When Nb3Mo4 (space group C2/m) is calculated with PET-MAD-S 1.6 (machine-learned potential), the formation enthalpy is 0.0 eV/atom.
We ran GGA-PBE on T′-Nd2CuO4 (space group I4/mmm) and found that its formation enthalpy is -2.6 eV/atom.
We ran optB88-vdW on Hf2TiN3 (space group Immm) (remark: doubtful: it includes the strain energy of another functional's geometry) and found that its formation enthalpy is -2.1 eV/atom.
When Sn2PbS2Se (space group Cmcm) is calculated with r2SCAN+rVV10, the formation enthalpy is -0.5 eV/atom.